{"formula": "D022-TiGa3", "sg": "I4/mmm", "xc": "PBEsol", "in-plane ρ0 × λ (⊥ c) [10⁻¹⁶ Ω m²]": 13.84, "ρλ along the c-axis [10⁻¹⁶ Ω m²]": 15.58}
{"formula": "TaAlRu₂", "sg": "P4/mmm", "xc": "r2SCAN", "in-plane ρ0 × λ (⊥ c) [10⁻¹⁶ Ω m²]": 23.57, "ρλ along the c-axis [10⁻¹⁶ Ω m²]": 46.04}
{"formula": "PtAl2", "sg": "P-3m1", "xc": "r2SCAN", "in-plane ρ0 × λ (⊥ c) [10⁻¹⁶ Ω m²]": 11.76, "ρλ along the c-axis [10⁻¹⁶ Ω m²]": 9.139}
{"formula": "niobium(IV) carbide", "sg": "P6̄m2", "case": "on the lattice of WC", "xc": "r2SCAN", "in-plane ρ0 × λ (⊥ c) [10⁻¹⁶ Ω m²]": 6.565, "ρλ along the c-axis [10⁻¹⁶ Ω m²]": 7.216}
{"formula": "β-brass (CuZn)", "sg": "Pm3̄m", "case": "+1% biaxial strain in the (111) plane", "xc": "PBEsol", "in-plane ρ0 × λ (⊥ c) [10⁻¹⁶ Ω m²]": 7.061, "ρλ along the c-axis [10⁻¹⁶ Ω m²]": 7.028, "elastic strain energy [meV/atom]": 1.886, "avg. in-plane stress (+ = tension) [GPa]": 2.638}
{"formula": "fcc calcium metal", "case": "-1% biaxial strain in the (111) plane", "xc": "AM05", "in-plane ρ0 × λ (⊥ c) [10⁻¹⁶ Ω m²]": 11.16, "ρλ along the c-axis [10⁻¹⁶ Ω m²]": 13.11}
{"formula": "platinum", "case": "+2.4% biaxial strain in the (001) plane, other dimensions held", "xc": "r2SCAN", "in-plane ρ0 × λ (⊥ c) [10⁻¹⁶ Ω m²]": 3.812, "ρλ along the c-axis [10⁻¹⁶ Ω m²]": 3.742, "elastic strain energy [meV/atom]": 29.14, "avg. in-plane stress (+ = tension) [GPa]": 11.80}
{"formula": "WC-type molybdenum monophosphide", "xc": "LDA", "in-plane ρ0 × λ (⊥ c) [10⁻¹⁶ Ω m²]": 12.38, "ρλ along the c-axis [10⁻¹⁶ Ω m²]": 8.931}
{"formula": "ε-zirconium(II) hydride", "case": "at 8 GPa", "xc": "r2SCAN", "in-plane ρ0 × λ (⊥ c) [10⁻¹⁶ Ω m²]": 19.59, "ρλ along the c-axis [10⁻¹⁶ Ω m²]": 17.94}
{"formula": "δ-AuSn", "sg": "P63/mmc", "xc": "PBEsol", "in-plane ρ0 × λ (⊥ c) [10⁻¹⁶ Ω m²]": 10.43, "ρλ along the c-axis [10⁻¹⁶ Ω m²]": 12.01}
{"formula": "ε-hafnium(II) hydride", "sg": "I4/mmm", "case": "+1.6% biaxial strain in the (001) plane, other dimensions held", "xc": "LDA", "in-plane ρ0 × λ (⊥ c) [10⁻¹⁶ Ω m²]": 19.55, "ρλ along the c-axis [10⁻¹⁶ Ω m²]": 18.13, "elastic strain energy [meV/atom]": 4.843, "avg. in-plane stress (+ = tension) [GPa]": 5.864}
{"formula": "NiAs-type SnCu", "xc": "r2SCAN", "in-plane ρ0 × λ (⊥ c) [10⁻¹⁶ Ω m²]": 8.714, "ρλ along the c-axis [10⁻¹⁶ Ω m²]": 10.28}